Calculated properties

Within r2SCAN, Ca₅Pt₃ (#140) is found to have a ⟨q_Bader⟩(Ca) of 1.29 e and a ⟨q_Bader⟩(Pt) of -2.16 e.
Within r2SCAN, TiPd9Al2 (P4/mmm) is found to have a B_0 of 186 GPa.
Within r2SCAN+rVV10, ordered HfSe₁.₅S₁.₅ (#6) is found to have an electron m* at 2° relative to the a axis of 0.19 m_0, an electron effective mass along b of 3.8 m_0 and an electron effective mass at 2° from c* of 5.4 m_0.
Within r2SCAN+rVV10, BaAg2GeSeS3 (P1) is found to have an electron effective mass along a direction 2° from [101] of 0.24 m_0, an electron effective mass along a direction 3° from [011] of 0.32 m_0 and an electron effective mass along a direction 3° from [110] of 0.42 m_0.